According to r2SCAN, Hf1 Sc3 Zn8 (P3m1, trigonal) has a G-modulus of 63.5 GPa, a modulus of elasticity of 157 GPa, a Poisson coefficient of 0.23, a ρ of 7.05 g cm⁻³, a bulk modulus of elasticity of 97.7 GPa and a universal anisotropic index of 0.00. According to r2SCAN, Ag4 Mg2 Sn1 (Immm, orthorhombic) has a G-modulus of 21.0 GPa, a modulus of elasticity of 57.0 GPa, a Poisson coefficient of 0.36, a ρ of 7.19 g cm⁻³, a bulk modulus of elasticity of 64.7 GPa and a universal anisotropic index of 2.4. According to r2SCAN, Ni1 Ru2 Y4 (R-3m, rhombohedral) has a G-modulus of 30.7 GPa, a modulus of elasticity of 82.4 GPa, a Poisson coefficient of 0.34, a ρ of 6.66 g cm⁻³, a bulk modulus of elasticity of 87.9 GPa and a universal anisotropic index of 1.8. At the r2SCAN level, B1 Ba2 Cl1 N2 (I4_132, cubic) shows a G-modulus of 15.0 GPa, a modulus of elasticity of 41.0 GPa, a Poisson coefficient of 0.36, a ρ of 4.34 g cm⁻³, a bulk modulus of elasticity of 50.3 GPa and a universal anisotropic index of 0.28. In experiments on B1 Ba2 Cl1 N2 (cubic), the density is 4.44 g/cm³ (173 K, calculated from X-ray cell). At the r2SCAN level, Al2 Cu1 Pd5 (Pbam, orthorhombic) shows a G-modulus of 60.9 GPa, a modulus of elasticity of 164 GPa, a Poisson coefficient of 0.35, a ρ of 9.60 g cm⁻³, a bulk modulus of elasticity of 178 GPa and a universal anisotropic index of 1.0. According to r2SCAN, Ho1 Os2 Si2 (I4/mmm, tetragonal) has a G-modulus of 91.0 GPa, a modulus of elasticity of 234 GPa, a Poisson coefficient of 0.29, a ρ of 12.1 g cm⁻³, a bulk modulus of elasticity of 182 GPa and a universal anisotropic index of 0.15. According to r2SCAN, Ba2ScPt7As3 (I-4m2) has a G-modulus of 39.7 GPa, a modulus of elasticity of 108 GPa, a Poisson coefficient of 0.35, a ρ of 12.3 g cm⁻³, a bulk modulus of elasticity of 122 GPa and a universal anisotropic index of 2.1. According to r2SCAN, YNi2B2C (I4/mmm) has a G-modulus of 81.6 GPa, a modulus of elasticity of 215 GPa, a Poisson coefficient of 0.32, a ρ of 6.18 g cm⁻³, a bulk modulus of elasticity of 194 GPa and a universal anisotropic index of 0.38. Experiment gives it a bulk modulus of 200 GPa (298 K, compression under pressure). According to r2SCAN, Sn1 V3 (Pm-3n, cubic) has a G-modulus of 74.4 GPa, a modulus of elasticity of 184 GPa, a Poisson coefficient of 0.24, a ρ of 7.10 g cm⁻³, a bulk modulus of elasticity of 117 GPa and a universal anisotropic index of 0.23. According to r2SCAN, half-Heusler ZrRhSb has a G-modulus of 69.1 GPa, a modulus of elasticity of 180 GPa, a Poisson coefficient of 0.30, a ρ of 8.41 g cm⁻³, a bulk modulus of elasticity of 149 GPa and a universal anisotropic index of 0.01. According to r2SCAN, Ba6CuAg (P-31c) has a G-modulus of 6.1 GPa, a modulus of elasticity of 15.4 GPa, a Poisson coefficient of 0.26, a ρ of 3.83 g cm⁻³, a bulk modulus of elasticity of 10.9 GPa and a universal anisotropic index of 0.16. According to r2SCAN, Ca3 Ni2 Pd1 Pt6 (R-3m, rhombohedral) has a G-modulus of 63.4 GPa, a modulus of elasticity of 166 GPa, a Poisson coefficient of 0.31, a ρ of 11.9 g cm⁻³, a bulk modulus of elasticity of 146 GPa and a universal anisotropic index of 0.41. At the r2SCAN level, Al1 B6 Ba7 O18 (R-3, rhombohedral) shows a G-modulus of 27.2 GPa, a modulus of elasticity of 72.2 GPa, a Poisson coefficient of 0.33, a ρ of 4.77 g cm⁻³, a bulk modulus of elasticity of 67.5 GPa and a universal anisotropic index of 0.11. According to r2SCAN+U, Ba1 Dy1 Fe4 O7 (P2_1, monoclinic) has a G-modulus of 38.1 GPa, a modulus of elasticity of 103 GPa, a Poisson coefficient of 0.35, a ρ of 5.84 g cm⁻³, a bulk modulus of elasticity of 117 GPa and a universal anisotropic index of 0.25. At the r2SCAN level, Co1 Ga5 Gd1 (P4/mmm, tetragonal) shows a G-modulus of 62.3 GPa, a modulus of elasticity of 153 GPa, a Poisson coefficient of 0.23, a ρ of 7.83 g cm⁻³, a bulk modulus of elasticity of 94.5 GPa and a universal anisotropic index of 0.06. According to r2SCAN, C1 Ca2 Ir1 Zn1 (P4/mmm, tetragonal) has a G-modulus of 46.2 GPa, a modulus of elasticity of 116 GPa, a Poisson coefficient of 0.26, a ρ of 5.85 g cm⁻³, a bulk modulus of elasticity of 70.6 GPa and a universal anisotropic index of 3.6.